We ran DFT (PBEsol) on Al3SbO7 (#160) and found that its elastic constant C13 is 85.83 GPa, its elastic constant C33 is 159.0 GPa, its elastic constant C44 is 79.15 GPa, its Poisson's ratio (Hill average) is 0.285, its longitudinal speed of sound in a polycrystal is 7.217 km/s and its transverse speed of sound in a polycrystal is 3.955 km/s.

When RuCoSi (#129) is calculated with DFT (PBEsol), the elastic constant C13 is 178.9 GPa, the elastic constant C33 is 461.7 GPa, the elastic constant C44 is 95.29 GPa, the largest spin moment on one atom is 0.274 μB, the Poisson's ratio (Hill average) is 0.326 and the longitudinal speed of sound in a polycrystal is 6.629 km/s.

When HfPt2S3Se3 (#156) is calculated with r2SCAN+D3(BJ), the elastic constant C13 is 19.85 GPa, the elastic constant C33 is 31.61 GPa, the elastic constant C44 is 19.19 GPa and the Poisson's ratio (Hill average) is 0.213.

When Zr3Pt2NiSi3 (#156) is calculated with DFT (PBEsol), the elastic constant C13 is 112.1 GPa, the elastic constant C33 is 272.2 GPa, the elastic constant C44 is 70.19 GPa, the Poisson's ratio (Hill average) is 0.310, the longitudinal speed of sound in a polycrystal is 5.571 km/s and the transverse speed of sound in a polycrystal is 2.926 km/s.

We ran DFT (PBEsol) on Cd3BeSeTe3 (#156) and found that its elastic constant C13 is 31.98 GPa, its elastic constant C33 is 93.31 GPa, its elastic constant C44 is 13.64 GPa, its Poisson's ratio (Hill average) is 0.343, its longitudinal speed of sound in a polycrystal is 3.463 km/s and its transverse speed of sound in a polycrystal is 1.694 km/s.

We ran DFT (LDA) on palladium sulfide (#194) and found that its elastic constant C13 is 137.1 GPa, its elastic constant C33 is 243.6 GPa, its elastic constant C44 is 9.86 GPa and its Poisson's ratio (Hill average) is 0.472.

When Be2STe (I-42d) is calculated with DFT (r2SCAN), the elastic constant C13 is 49.26 GPa, the elastic constant C33 is 127.7 GPa, the elastic constant C44 is 67.97 GPa, the Poisson's ratio (Hill average) is 0.208, the longitudinal speed of sound in a polycrystal is 6.030 km/s and the transverse speed of sound in a polycrystal is 3.661 km/s.

We ran DFT (PBEsol) on NbNi2 (#139) and found that its elastic constant C13 is 152.3 GPa, its elastic constant C33 is 401.8 GPa, its elastic constant C44 is 81.95 GPa and its Poisson's ratio (Hill average) is 0.359.

We ran DFT (PBEsol) on Ba4SSe3 (R-3m) and found that its elastic constant C13 is 31.10 GPa, its elastic constant C33 is 63.07 GPa, its elastic constant C44 is 32.47 GPa, its Poisson's ratio (Hill average) is 0.263, its longitudinal speed of sound in a polycrystal is 3.837 km/s and its transverse speed of sound in a polycrystal is 2.175 km/s.

We ran DFT (r2SCAN) on Pt2CoAl4 (#123) and found that its elastic constant C13 is 127.3 GPa, its elastic constant C33 is 236.6 GPa, its elastic constant C44 is 84.10 GPa, its largest spin moment on one atom is 1.475 μB, its Poisson's ratio (Hill average) is 0.308 and its longitudinal speed of sound in a polycrystal is 5.399 km/s.

When Y2SSe2 (R3m) is calculated with r2SCAN+D3(BJ), the elastic constant C13 is 13.13 GPa, the elastic constant C33 is 36.44 GPa, the elastic constant C44 is 7.63 GPa and the Poisson's ratio (Hill average) is 0.278.

We ran DFT (r2SCAN) on ordered LiTaSe0.5S1.5 (#156) and found that its elastic constant C13 is 37.70 GPa, its elastic constant C33 is 135.8 GPa, its elastic constant C44 is 48.79 GPa, its Poisson's ratio (Hill average) is 0.215, its longitudinal speed of sound in a polycrystal is 4.912 km/s and its transverse speed of sound in a polycrystal is 2.959 km/s.

We ran DFT (r2SCAN) on PtPd2Al (P4/mmm) (on the lattice of PtPd2In) and found that its elastic constant C13 is 102.2 GPa, its elastic constant C33 is 161.5 GPa, its elastic constant C44 is 65.93 GPa, its Poisson's ratio (Hill average) is 0.331, its longitudinal speed of sound in a polycrystal is 3.978 km/s and its transverse speed of sound in a polycrystal is 2.000 km/s.

When CsAcTe2 (P63/mmc) is calculated with DFT (r2SCAN), the elastic constant C13 is 15.35 GPa, the elastic constant C33 is 39.29 GPa, the elastic constant C44 is 14.39 GPa, the Poisson's ratio (Hill average) is 0.268, the longitudinal speed of sound in a polycrystal is 2.766 km/s and the transverse speed of sound in a polycrystal is 1.558 km/s.

When Mg2TiHg (#123) is calculated with SG4, the elastic constant C13 is 52.25 GPa, the elastic constant C33 is 106.9 GPa, the elastic constant C44 is 57.76 GPa and the Poisson's ratio (Hill average) is 0.291.

When NiAs-type scandium monotelluride is calculated with r2SCAN+rVV10, the elastic constant C13 is 61.25 GPa, the elastic constant C33 is 117.0 GPa, the elastic constant C44 is 65.46 GPa, the Poisson's ratio (Hill average) is 0.264, the longitudinal speed of sound in a polycrystal is 4.644 km/s and the transverse speed of sound in a polycrystal is 2.631 km/s.